Calculated properties

We ran PET-OMat-S (machine-learned potential) on Cd₅Ag [P4/mmm] and found that its formation enthalpy is 0.0 eV/atom.
We ran PBEsol on Ir₅Co₅W₂ [Pmma] (superlattice period 2 + 2) and found that its formation enthalpy is -0.1 eV/atom.
When AgCuP₂N₄ [P222₁] (superlattice period 2 + 2) is calculated with LDA (remark: doubtful: it includes the strain energy of another functional's geometry), the formation enthalpy is -0.5 eV/atom.
When InCdNaS₃ [Cm] is calculated with PBEsol, the formation enthalpy is -0.8 eV/atom.
When WB4 [Immm] is calculated with r²SCAN, the formation enthalpy is -0.1 eV/atom.
We ran r²SCAN on VCrB2 [C2/m] (2 + 2 superlattice) and found that its formation enthalpy is -0.6 eV/atom.
We ran RPA@r²SCAN on NbZrC [P3m1] (superlattice period 1 + 1) and found that its formation enthalpy is -0.6 eV/atom.
When Pd₂Nb [Immm] is calculated with r²SCAN, the formation enthalpy is -0.4 eV/atom.
We ran SOGGA on GaLa₃Mg₂ [Cmmm] (remark: doubtful: it includes the strain energy of another functional's geometry) and found that its formation enthalpy is -0.2 eV/atom.
When Zn₄Rh₃Ru₃Cr₂ [Pmmm] (superlattice period 2 + 2) is calculated with MACE-MPA-0 (machine-learned potential), the formation enthalpy is -0.1 eV/atom.
We ran RPA@r²SCAN on MnGaB [C2/m] and found that its formation enthalpy is -0.2 eV/atom.
We ran MACE-MPA-0 (machine-learned potential) on KRbGd2Se2S2 [Pm] (2 + 2 superlattice) and found that its formation enthalpy is -1.8 eV/atom.
When AuAgTi₂ [Pmm2] (superlattice period 1 + 1) is calculated with r²SCAN, the formation enthalpy is -0.2 eV/atom.
We ran PBEsol on MgCd₃Se₂S₂ [R3m] (superlattice period 2 + 2) and found that its formation enthalpy is -0.8 eV/atom.
We ran PBEsol on TiSnS4 [I-4] (1 + 1 superlattice) and found that its formation enthalpy is -0.7 eV/atom.
We ran PBEsol+D3 on SnInCu₆ [P-6m2] (superlattice period 1 + 1) (remark: doubtful: it includes the strain energy of another functional's geometry) and found that its formation enthalpy is 0.0 eV/atom.